{"formula": "H2 adsorbed on Ru(0001) precovered with 1.3 (Cp) per nm²", "case": "1.59 nm² cell", "xc": "rev-vdW-DF2", "shortest H–Ru bond length between adsorbate and surface [Å]": 1.72, "d(H–H) in the adsorbate [Å]": 0.95}